Calculated properties

| Formula | System | Theory | Remark | Result |
|---|---|---|---|---|
| CF2 adsorbed on Si(100)-(2×1) with one OH and one H per dimer, all OH on the same side of the row | molecular adsorption, coverage 0.85 nm⁻² | ωB97M-V//r2SCAN+rVV10 | not checked against measurements; at best metastable, as a reacted form is lower in r2SCAN+rVV10 | Ead (negative values indicate attraction to the surface) -0.37 eV |
| TiCl4 on the GaN(0001) surface with 3/4 ML NH2 and 1/4 ML NH3 on the top Ga atoms | molecular adsorption, coverage 0.95 nm⁻² | ωB97M-V//r2SCAN+rVV10 | not checked against measurements; the slab has an unscreened polarization field | Ead (negative values indicate attraction to the surface) -0.49 eV |
| MoOCl4 adsorbate on non-crystalline HfO2 with an areal density of 6.7 OH groups per nm² | molecular adsorption, coverage 0.84 nm⁻² | r2SCAN+rVV10 | not checked against measurements; one small patch, and a learned potential made the glass; at best metastable, as a reacted form is lower in r2SCAN+rVV10; a bond of the surface opens | Ead (negative values indicate attraction to the surface) -2.17 eV |
| adsorbed SiCl3OH on the Mo–Si-terminated t-MoSi2(110) surface (t = tetragonal) | - | optB88-vdW//rev-vdW-DF2 | the same calculation in rev-vdW-DF2 missed its lab check | adsorption energy, with more negative values meaning stronger binding -1.76 eV; E_form using H2O, SiH4, HCl and H2 gases as references -5.16 eV |